Calculated properties

Cu1 Li1 O1 (#63)
functional: r2SCAN
remark: doubtful: it includes the strain energy of another functional's geometry
energy relative to the Cmme structure: -47.28 meV/atom